(111) cleavage with Nb replacing Rh atoms at the fracture plane in Rh [No. 225] (Nb areal density 4.0 nm⁻², i.e. 1 per 4 in-plane primitive cells, uncharged cell, interlayer spacing 2.19 Å at the cut) was studied in PBEsol on rescaled r2SCAN geometries (remark: not checked against measurements; may be of another magnetic state), where its Griffith work of fracture after relaxation (both fracture surfaces together) equals 5.09 J m-2. Within DD-PBE0 on r2SCAN geometries, an added W atom in a-LaAlO3 (q = +6 e, Fermi level in mid-gap, arithmetic mean over the global-minimum sites of the cells) (remark: not checked against measurements; a learned potential made the glass) is found to have an E_sol vs. isolated W atom of -6.64 eV.